DFT results

Formula	Case	Method	Remark	Net s spin on the atom (in its PAW sphere) [electrons]
low-density a-InGaZnO4 model with ρ = 5.53 g·cm⁻³	H atom (neighbours Zn at 1.68 Å (which has 2 O), Ga at 1.73 Å (3 O); nearest O at 2.58 and 2.59 Å) at an O vacancy holding two H (charge +1; as two H on metals; the missing O was bonded to 1 Ga and 2 Zn; nearest metals Zn at 1.8 Å, Ga at 2.2 Å, Zn at 2.5 Å, Zn at 3.3 Å and Ga at 3.7 Å)	HSE06 on r²SCAN geometries	a learned potential made the glass; the structure isn't a minimum in HSE06; this form is never the stable one in HSE06	0.075